DFT results

Nb3B4 (space group Immm)
functional: PET-MAD-S 1.6 (machine-learned potential)
bulk modulus K: 228 GPa